At the DFT (r2SCAN) level, Cr hopping between interstitial positions in zinc-blende ZnS (path: the lowest for long-range travel, charge +1) (remark: not checked against measurements) shows a diffusion energy barrier of 0.54 eV, a migration volume ΔV_m = ∂E_m/∂P of 4.3 Å3, a ∂E_m/∂ε_biax in the (001) plane, tensile strain positive of -17 meV/%, a (∂E_m/∂ε)_min over orientations, uniaxial stress along [110], tension positive of -21 meV/% and a largest (most positive) strain coefficient of the migration energy among orientations, under uniaxial tension along [110] of 3 meV/%.
At the level of a mean-field microkinetic model on RPBE//rev-vdW-DF2 (worse than guessing on published processes), thermal ALD of Ni₂Al₃ on Al-terminated Ni₂Al₃(10-11) using Ni(iPr-amd)2, AlCl₃ and H₂ dosed in that order (doses: 10 Pa for 2 s then 100 Pa for 10 s then 100 Pa for 10 s, with 5 s purges, iPr-amd: N,N'-diisopropylacetamidinate) (remark: this model missed its lab check; the precursor already loosens a ligand as it lands; the model has no sink for the precursor's carbon, so any that stays limits growth; saturation is unsure, as dense layers rebuild the surface; no growth of Ni2Al3, with solid AlN favoured; that may be false, as this functional puts deposition too far uphill; not yet steady) shows a net growth per cycle (GPC) of Al at 300 °C of -0.023 atoms/nm² and a net growth per cycle (GPC) of Ni at 300 °C of -0.015 atoms/nm².
According to DFT (PBEsol), the band of the O-H stretch of weakly hydrogen-bonded OH bonded to Si (the higher in wavenumber of 2 such; 2 modes per cell) at the reacting site before the step O-H* + HfCp(NMe2)3 → O-Hf(NMe2)3* + CpH on hydroxylated (101) face of α-cristobalite SiO₂ with 4.9 OH nm⁻² present as single silanols (1.6 nm² supercell) (remark: not checked against measurements) has an integrated IR absorption intensity per cell, polarised along the surface normal of 3.4 km/mol.
According to RPBE//rev-vdW-DF2, the reaction AlH(CH3)2* → Al(CH3)2* + H* on Al-terminated θ-CuAl2(001) precovered with 6.8 I per nm² (1.46 nm² cell) (remark: the surface itself rearranges; the layer rearranges into a higher form than its reference, and a lower one may exist; it binds differently on the clean surface) has a change in apparent activation energy relative to the clean surface, both measured from the gas phase of 1.17 eV.
At the LAK on r2SCAN geometries level, a Zn atom (with a share of the trapped electrons; neighbours O at 1.98, 2.01 and 2.08 Å; nearest metal Ga at 2.50 Å; 1.42 Å from the defect) at an O vacancy with one H 2.4 Å away (charge -1; as H on metal; the missing O was bonded to 2 Ga and 1 Zn; the metals nearest to the vacant site are Zn at 1.4 Å, Ga at 1.4 Å, Ga at 2.0 Å, Zn at 3.4 Å and Zn at 3.7 Å) in a-InGaZnO₄ obtained at a quenching rate of 3 K ps⁻¹ (remark: such values missed their lab check; a learned potential made the glass; it may ionize in a larger cell; metals trap two of the electrons, and in HSE06 such forms are almost never as stable as charge +1) shows a ⁶⁷Zn quadrupolar coupling constant C_Q of -14.2 MHz and an electric field gradient asymmetry parameter of 0.21.
According to r2SCAN+rVV10 with HSE06 band edges, P in an interstitial position in MgZnSe₂ [P-4m2] (chemically ordered alloy) (remark: a lower state may be missing; the guest may have taken a host atom's site; an unsure finite-size correction; the host's gap may be too narrow) has a (3+/+) thermodynamic transition level above the valence band edge of 0.35 eV and a (3+/+) thermodynamic transition level below the conduction band edge of 2.59 eV.
According to PBEsol on HSE06 geometries, a Be–Ge defect pair (Be_Ga–Ge_Ga) in β-gallium(III) oxide [C2/m] (charge +1, spin 1/2, on the Ga site with 4 O at a mean 1.84 Å and the Ga site with 4 O at a mean 1.84 Å, about C1 symmetry, nucleus: Ga with 6 O at 1.94 to 2.09 Å, 4.17 Å from the atom with the most spin) has a nuclear quadrupole coupling constant (NQCC) of gallium-69 of 8.78 MHz and a net spin within the atom's Voronoi cell of 0.000 electrons.
According to RPBE//r2SCAN+rVV10, the ligand transfer F* + Si(CH3)3(OCH3) → OCH3* + SiF(CH3)3, which hands OCH3 to a top Li atom (originally bonded to 5 F) on LiF(100) (1.18 nm² cell) (remark: r2SCAN+rVV10 missed its lab check on barriers; a lower path may exist; a surface atom is also pulled from its site) has an E(TS) − E(adsorbed state) of 2.17 eV, a transition-state energy vs. reactants at infinite separation of 2.47 eV and a reverse activation energy from the adsorbed products of 0.39 eV.
According to r2SCAN molecular dynamics, one impact of a neutral 25 eV Ar atom on bare amorphous Al2O3 (incident along the normal, aimed at a point 0.1 Å from the middle of the widest gap between the top atoms, on a line that passes 0.60 Å from O 1.6 Å below the top and 1.78 Å from Al 1.7 Å below the top, slab at 0 K) (remark: not checked against measurements; the total energy wasn't well conserved; one trajectory, not a mean; a learned potential made the glass) has a kinetic energy E_k of Ar after scattering from the surface of 3.07 eV and an energy ratio E_1/E_0 of the scattered Ar projectile of 12.3 %.
According to hybrid DFT (HSE06), Sc on Al's site next to interstitial N in wurtzite AlN [P63mc] (charge +2, spin 1/2, about Cs symmetry, nucleus: Al with 4 N at 1.86 to 1.92 Å, 3.37 Å from the atom with the most spin, mean of 2 alike) (remark: the isotropic part lacks core polarization) has a principal ²⁷Al hyperfine coupling of smallest magnitude of 1.86 MHz, an intermediate-magnitude principal value of the ²⁷Al hyperfine tensor of 1.99 MHz and a largest-magnitude principal value of the ²⁷Al hyperfine tensor of 3.05 MHz.
According to harmonic transition-state theory on r2SCAN+rVV10//rev-vdW-DF2, SiH(CH₃)₃* decomposition into SiH(CH₃)₂* and CH₃* on the Ir(111) surface carrying 3.1 acac groups per nm² (1.61 nm² cell, acac: acetylacetonate) (remark: the same calculation in rev-vdW-DF2 missed its lab check on clean surfaces' barriers; the layer has a lower arrangement that the search missed; the layer rearranges into a lower form than its reference; the search may have missed a lower arrangement of the layer; the barrier may be too low, as DFT didn't follow the whole path; may be too fast, as any rise to the separated fragments isn't counted) has a lg(k_fwd/s⁻¹) at 200 °C of -15.9, a lg(k_fwd/s⁻¹) at 300 °C of -11.1, a lg(k_fwd/s⁻¹) at 400 °C of -7.7 and a log10(s_r) at 300 °C, with s_r the reactive sticking coefficient without blocking by the layer of -23.9.
According to r2SCAN molecular dynamics, the recoil ejection of SiF from the surface of initially bare Si(100), with buckled dimers (p(2×2)), then modified (added F: 5.1 per nm²) (kick along the outward normal to the group SiF as a whole, which has 3 Si-Si bonds to the surface and whose Si lies 1.51 Å below the highest atom, 1.18 nm² cell at 0 K, one trajectory after a recoil of 8.243 eV) has a SiF displacement along the outward normal at t = 109.4 fs of 3.56 Å and a SiF displacement along the outward normal at t = 135.55 fs of 4.00 Å.
At the hybrid DFT (HSE06) level, a Si vacancy near the interface of a HfO₂/SiO₂ stack on Si(110) (at a depth of 2.8 Å in the Si from interface 1, between its upper (110) surface and SiO₂, site bound to 4 Si) (remark: one site in one model; one charge is only metastable; this method missed its lab check) shows an energy of the 0/-1 charge transition level above the valence-band maximum of silicon of 1.42 eV, a distance of the (0/-1) trap level below E_C of Si of -0.30 eV, a trap energy E_T − E_V for the 0/-1 transition, with respect to the a-SiO₂ valence band of 4.97 eV, an energy from the 0/-1 transition level up to the amorphous SiO₂ CBM of 2.50 eV, a trap energy E_T − E_V for the 0/-1 transition, with respect to the a-HfO₂ valence band of 4.28 eV and an energy from the 0/-1 transition level up to the amorphous HfO₂ CBM of 1.27 eV.
At the r2SCAN molecular dynamics level, one impact of a neutral 50 eV Ar atom on rearranged form of amorphous Si3N4 with F and NH (incident at 55° from the normal, on a line that passes 0.90 Å from H 0.7 Å above the top and 0.89 Å from N at the top, slab at 0 K, depths below the host's highest atom, negative above it) (remark: one trajectory, not a mean; a learned potential made the glass) shows a net potential-energy increase ΔE_p after 213.7 fs of 17.80 eV and a net potential-energy increase ΔE_p after 294.7 fs of 15.58 eV.
At the r2SCAN+rVV10//rev-vdW-DF2 level, the reaction AlH3(N(CH3)3)* → AlH3* + N(CH3)3* on Al/Ni-terminated NiAl(110) precovered with 0.6 iPr-amd per nm² (1.64 nm² cell, iPr-amd: N,N'-diisopropylacetamidinate) (remark: the same calculation in rev-vdW-DF2 missed its lab check on clean surfaces' barriers; only an estimate, as no saddle converged) shows a forward activation barrier from the adsorbed reactant of 0.80 eV and a saddle-point energy with respect to the gaseous reactant of -1.46 eV.
At the PBEsol + non-self-consistent spin-orbit coupling on rescaled r2SCAN geometries level, a freestanding 5.05-nm-thick (110)-oriented thin film of rhodium aluminide (RhAl) [Pm-3m] (24 atomic layers thick, [001] transport direction, T = 300 K) (remark: not checked against measurements) shows a Sharvin conductance per unit width of 31.2 G₀/nm, a ballistic electrical conductance divided by cross-section area of 0.479 ×10¹⁵ S/m², a ballistic conductance per area normalized to the bulk value of 1.00 and a CRTA conductivity divided by the bulk value at identical τ of 0.866.